First-principles data

Within PBEsol on HSE06 geometries, Ir on Al's site in α-Al2O3 (R-3c) (charge +3, spin 3/2, about C3 symmetry, nucleus: O with 4 Al at 1.84 to 2.03 Å, 3.49 Å from the atom with the most spin, mean of 3 alike) is found to have an a_iso(¹⁷O) of -1.35 MHz, an anisotropic part b of the ¹⁷O hyperfine interaction (A∥ = a_iso + 2b) of -1.83 MHz, a ¹⁷O quadrupole coupling constant of 1.81 MHz and a spin-up minus spin-down electron count in the atom's Voronoi cell of 0.030 electrons. Hf-site Ca next to interstitial Cu in baddeleyite-type hafnia (charge 0, spin 1/2, about C1 symmetry, nucleus: O with 1 Cu at 1.90 Å, 2 Hf at 2.06 to 2.14 Å and 1 Ca at 2.33 Å, 1.9 Å from the atom with the most spin) was studied in DD-PBE0 on HSE06 geometries, where its a_iso(¹⁷O) equals -43.3 MHz, its anisotropic part b of the ¹⁷O hyperfine interaction (A∥ = a_iso + 2b) equals -15.2 MHz, its ¹⁷O quadrupole coupling constant equals -3.76 MHz and its spin-up minus spin-down electron count in the atom's Voronoi cell equals 0.086 electrons. Within HSE06 hybrid DFT, O-site C next to O-site N in monoclinic zirconium dioxide (charge +2, spin 1/2, on the O site with 3 Zr at a mean 2.09 Å and the O site with 3 Zr at a mean 2.09 Å, about C1 symmetry, nucleus: O with 3 Zr at 2.08 to 2.18 Å, 2.64 Å from the atom with the most spin) is found to have an a_iso(¹⁷O) of -1.29 MHz, an anisotropic part b of the ¹⁷O hyperfine interaction (A∥ = a_iso + 2b) of -2.33 MHz, a ¹⁷O quadrupole coupling constant of 0.78 MHz, an asymmetry parameter η of 0.71, a spin-up minus spin-down electron count in the atom's Voronoi cell of 0.017 electrons and a spin-up minus spin-down p occupation in the atom's PAW sphere of 0.010 electrons.